DFT (LDA) run on parallel-stacked bilayer H-MoTe₂ (AbA BcB), under +4% biaxial strain, stacking listed bottom to top, anions in uppercase (remark: not checked against measurements) finished: interlayer spacing d (between the facing atomic planes) = 3.202 Å, ΔV (top vacuum − bottom vacuum) = -94.3 mV, interlayer shear phonon frequency with the layers treated as rigid = 19.9 cm-1, rigid-layer breathing mode frequency = 27.5 cm-1, energy difference between the two topmost valence bands at K = 112 meV, ⟨φ⟩_top − ⟨φ⟩_bottom (layer averages of the electrostatic potential at the atoms) = -90.8 mV
r2SCAN+rVV10 run on polar AbA BcB configuration of parallel bilayer WS₂, under -4% biaxial strain, stacking listed bottom to top, anions in uppercase (remark: not checked against measurements) finished: interlayer spacing d (between the facing atomic planes) = 3.188 Å, ΔV (top vacuum − bottom vacuum) = -40.3 mV, interlayer shear phonon frequency with the layers treated as rigid = 15.7 cm-1, rigid-layer breathing mode frequency = 28.3 cm-1, energy difference between the two topmost valence bands at K = 45 meV, ⟨φ⟩_top − ⟨φ⟩_bottom (layer averages of the electrostatic potential at the atoms) = -38.8 mV
rev-vdW-DF2 run on AbC AcB-stacked antiparallel bilayer ZrSe₂, under +4% biaxial strain, stacking listed bottom to top, anions in uppercase (remark: not checked against measurements; sensitive to the choice of valence shells) finished: interlayer spacing d (between the facing atomic planes) = 3.072 Å
optB86b-vdW run on a bilayer of α-In2Se3 (fourfold side down) on α-In2Se3 (fourfold side up) in AcBbA BaAcB stacking, sites lettered from the bottom, anions in capitals (remark: not checked against measurements; sensitive to the choice of valence shells) finished: interlayer spacing d (between the facing atomic planes) = 3.089 Å
r2SCAN+rVV10 run on AbC AcB-stacked antiparallel bilayer HfSe₂, out-of-plane pressure of 8 GPa, stacking labeled bottom to top, anions in uppercase (remark: not checked against measurements) finished: interlayer spacing d (between the facing atomic planes) = 2.627 Å, ΔV (top vacuum − bottom vacuum) = 76.3 mV, interlayer shear phonon frequency with the layers treated as rigid = 24.6 cm-1, rigid-layer breathing mode frequency = 56.1 cm-1, ⟨φ⟩_top − ⟨φ⟩_bottom (layer averages of the electrostatic potential at the atoms) = 56.2 mV, electron transfer from the bottom layer to the top layer = -1.86 ×10¹² cm⁻²
optB86b-vdW run on an antiparallel bilayer of SnSe2 in AbC AcB stacking, under a vertical pressure of 4 GPa, sites lettered from the bottom, anions in capitals (remark: not checked against measurements; sensitive to the choice of valence shells) finished: interlayer spacing d (between the facing atomic planes) = 2.463 Å
DFT (LDA) run on vdW bilayer of InSe with zero twist angle and AbbA BccB stacking, under -2% biaxial strain, stacking listed bottom to top, anions in uppercase (remark: not checked against measurements) finished: interlayer spacing d (between the facing atomic planes) = 2.917 Å, ΔV (top vacuum − bottom vacuum) = -20.8 mV, interlayer shear phonon frequency with the layers treated as rigid = 13.3 cm-1, rigid-layer breathing mode frequency = 24.0 cm-1, ⟨φ⟩_top − ⟨φ⟩_bottom (layer averages of the electrostatic potential at the atoms) = -21.5 mV